With HISS, we obtain for interstitial oxygen near the SiO$_{2}$/Si(111) heterointerface (0.7 Å on the Si side of interface 2, coordinated by 2 Si at charge 0 and by 2 Si at charge -2) (remark: one site in one model; one charge is only metastable; its rebonding leaves an atom further out short of a bond; its depth differs with its charge; the same calculation in HSE06 missed its lab check) an ε(-1/-2) − E$_{VBM}$, Si of 1.71 eV.